orthorhombic Pt2FeSbO8 in Immm | r2SCAN+U | heat of formation: -1.20 eV atom⁻¹
rhombohedral Sr6YAlB6O18 in R-3, carriers: electrons | HSE | minimum vertical separation between the two lowest conduction bands near the CBM (HSE06): 0.55 eV | smallest vertical energy difference, up to 5 eV, between the electron band and the next band near the conduction band edge in HSE06: 0.55 eV
KZn2Sb2 in I4/mmm | r²SCAN | magnetization M: 0.00 μB/atom
rhombohedral TiCa2GeO6 in R3 | HSE | magnetization M: 0.00 μB/atom
trigonal GeSb4S7 in P-3m1 | r²SCAN | r2SCAN λep at a hole doping of 0.1 h⁺/atom: 1.12 | logarithmic average frequency of the Eliashberg function α²F(ω) from r2SCAN with 0.1 doped holes per atom: 10.5 meV | superconducting critical temperature Tc at a hole doping of 0.1 per atom (anisotropic theory, r2SCAN): 11.8 K | r2SCAN superconducting transition temperature at a doping of 0.1 holes per atom: 10.3 K
Sc2Pt3Zn14 in R-3m, no spin | r²SCAN | atomic volume: 15.3 Å^3/atom
TlCu3In6SiTe13 in R3, (2-1-13) surface | r2SCAN+rVV10 (remark: may be polar) | γ_surf: 0.48 J/m2
hexagonal IrAlO3 in P63/mmc | HSE | heat of formation: -1.88 eV atom⁻¹